Computed values

crystal	case	theory	remark	result	experiment
Sc$_2$C(01$\bar{1}$1) on an AlN(10$\bar{1}$0) substrate	-	r2SCAN+rVV10 with HSE06 band edges	this method failed a lab check: a barrier's change between two metals on one substrate	electron injection barrier 2.33 eV; hole injection barrier 3.31 eV	-
TaB(010) on a cubic CdS(110) substrate	-	r2SCAN+rVV10 with HSE06 band edges	this method failed a lab check: a barrier's change between two metals on one substrate	electron injection barrier -0.05 eV; hole injection barrier 2.16 eV	-
AlN(0001) covered by ScB$_2$	-	r2SCAN with HSE06 band edges	this method failed its lab check	electron injection barrier 3.43 eV; hole injection barrier 2.18 eV	-
6H-SiC(0001) covered by Cr$_3$Ga	-	r2SCAN with HSE06 band edges	this method failed its lab check	electron injection barrier 1.13 eV; hole injection barrier 1.78 eV	-
amorphous Ti0.6La0.4O1.31N0.33 on 4H-SiC	-	r2SCAN with hybrid band edges	a learned potential made the glass; this method failed a lab check: barrier for electrons	electron injection barrier -0.363 eV	-
GeSe monolayer supported on ZrC(100)	-	r2SCAN+rVV10 with HSE06 band edges	the sheet didn't stay whole; this method failed a lab check: a barrier's change between two contacts, against spectra	electron injection barrier 1.086 eV; hole injection barrier 0.785 eV	-
GaN(0001) covered by PtIn$_2$	-	r2SCAN with HSE06 band edges	this method failed its lab check	electron injection barrier 0.97 eV; hole injection barrier 2.18 eV	-
Al$_2$O$_3$(0001) (corundum type) with a Cu(111) overlayer	-	r2SCAN+rVV10 with HSE06 band edges	-	electron injection barrier 5.11 eV	Cu on Al2O3 (amorphous): Schottky barrier for electrons = 3.6 eV (ALD film on (100) Si, not crystallized, internal photoemission)
GaN(0001) covered by Mg$_3$La	-	r2SCAN with HSE06 band edges	this method failed its lab check	electron injection barrier -0.17 eV; hole injection barrier 3.33 eV	-
MnPt(001) on an Ag$_2$ZnSnS$_4$(001) substrate	-	r2SCAN+rVV10 with HSE06 band edges	this method failed a lab check: a barrier's change between two metals on one substrate	electron injection barrier -0.25 eV; hole injection barrier 1.58 eV	-
lithiophosphate-structured Li$_3$PO$_4$(110) with a Co(0001) overlayer	-	r2SCAN+rVV10 with HSE06 band edges	-	electron injection barrier 4.89 eV	-
ZrSe$_3$ monolayer supported on Ir(111)	-	r2SCAN+rVV10 with HSE06 band edges	the sheet didn't stay whole; this method failed a lab check: a barrier's change between two contacts, against spectra	electron injection barrier 0.207 eV; hole injection barrier 1.017 eV	-
6H-SiC(000$\bar{1}$) covered by ZrGe$_2$	-	r2SCAN with HSE06 band edges	this method failed its lab check	electron injection barrier 1.37 eV; hole injection barrier 1.53 eV	-
3C-SiC(001) covered by IrSn$_2$	-	r2SCAN with HSE06 band edges	this method failed its lab check	electron injection barrier 0.67 eV; hole injection barrier 1.55 eV	-
H-terminated diamond(110) covered by Pd$_3$B	-	r2SCAN with HSE06 band edges	this method failed its lab check	electron injection barrier 4.87 eV; hole injection barrier 0.43 eV	-
Pa(110) on a ZnSiAs$_2$(101) substrate	-	r2SCAN+rVV10 with HSE06 band edges	this method failed a lab check: a barrier's change between two metals on one substrate	electron injection barrier 0.84 eV; hole injection barrier 0.85 eV	-
GaN(0001) covered by RhBi	-	r2SCAN with HSE06 band edges	this method failed its lab check	electron injection barrier 0.66 eV; hole injection barrier 2.50 eV	-
Nb$_3$Sn(111) on an Ag$_3$PS$_4$(010) substrate	-	r2SCAN+rVV10 with HSE06 band edges	this method failed a lab check: a barrier's change between two metals on one substrate	electron injection barrier 1.17 eV; hole injection barrier 1.13 eV	-
Ni$_3$C(10$\bar{1}$4) on an AlAs(110) substrate	-	r2SCAN+rVV10 with HSE06 band edges	this method failed a lab check: a barrier's change between two metals on one substrate	electron injection barrier 0.88 eV; hole injection barrier 1.10 eV	-
Ge(111) covered by ZrIr$_2$	-	r2SCAN with HSE06 band edges	this method failed its lab check	electron injection barrier 0.47 eV; hole injection barrier 0.19 eV	-
InP(110) covered by Ti$_3$Ga	-	r2SCAN with HSE06 band edges	this method failed its lab check	electron injection barrier 0.33 eV; hole injection barrier 1.01 eV	-
Si(110) covered by TaSi$_2$, with Ca segregated at the interface	-	r2SCAN with HSE06 band edges	this method failed its lab check	electron injection barrier 0.16 eV; hole injection barrier 0.96 eV	-
Pd$_7$Se$_4$(100) on a Ta$_3$N$_5$(110) substrate	-	r2SCAN+rVV10 with HSE06 band edges	this method failed a lab check: a barrier's change between two metals on one substrate	electron injection barrier 0.58 eV; hole injection barrier 1.66 eV	-
Ge(001) covered by Pt$_3$In	-	r2SCAN with HSE06 band edges	this method failed its lab check	electron injection barrier 0.64 eV; hole injection barrier 0.02 eV	-
P42/mnm IrO2(100) on Fd-3m MgAl2O4(110)	-	r2SCAN+rVV10 with HSE06 band edges	this method failed a lab check: a barrier's change between two metals on one substrate	electron injection barrier 4.81 eV; hole injection barrier 2.46 eV	-
Si(001) covered by Ta$_2$Si, with Au segregated at the interface	-	r2SCAN with HSE06 band edges	this method failed its lab check	electron injection barrier 0.52 eV; hole injection barrier 0.60 eV	-
Bi$_4$Se$_3$(0001) on a Sr$_3$GaN$_3$(0001) substrate	-	r2SCAN+rVV10 with HSE06 band edges	this method failed a lab check: a barrier's change between two metals on one substrate	electron injection barrier 0.80 eV; hole injection barrier 0.62 eV	-
Co_Ni at the NiSi(010)/Si(001) interface	at a coverage of 1.69 × 10¹⁴ atoms cm⁻²	DFT-HSE06	an idealized interface; the same calculation in r2SCAN failed its lab check	electron injection barrier at the contact 0.70 eV; Schottky barrier height for holes 0.45 eV	-
GaN(10$\bar{1}$0) covered by MgAu	-	r2SCAN with HSE06 band edges	this method failed its lab check	electron injection barrier 1.04 eV; hole injection barrier 2.12 eV	-
ZnO(0001) covered by YRh$_2$	-	r2SCAN with HSE06 band edges	this method failed its lab check	electron injection barrier -1.53 eV; hole injection barrier 4.02 eV	-
CdZnTe$_2$(001) covered by TiC	-	r2SCAN with HSE06 band edges	this method failed a lab check: a barrier's change between two contacts on one III–V crystal; this method failed a lab check: a barrier's change between two nitrides or other such compounds on Si or Ge	electron injection barrier 0.53 eV; hole injection barrier 0.94 eV	-
α-FeSi2 on Ga2AsSb(001)	-	r2SCAN with HSE06 band edges	this method failed a lab check: a barrier's change between two contacts on one III–V crystal; this method failed a lab check: a barrier's change between two nitrides or other such compounds on Si or Ge	electron injection barrier 0.06 eV; hole injection barrier 0.35 eV	-